Calculated properties

[DFT-r2SCAN] Na2LiTlI4 (Cmmm, no. 65): mean distance from Li to its 6 nearest neighbours = 3.071 Å